First-principles data

compound; system; functional; remark; isotropic ⁶⁹Ga hyperfine coupling a [MHz]; axial ⁶⁹Ga hyperfine coupling b (A∥ = a + 2b) [MHz]
GaN; Sn-Fe pair (Sn(Ga)–Fe(Ga)), charge 0, spin 2, about Cs symmetry, nucleus: Ga with 4 N at 1.92 to 1.96 Å, 3.08 Å from the atom with the most spin, mean of 2 alike; DD-PBE0 on HSE06 geometries; the isotropic part lacks core polarization; 7.82; 0.71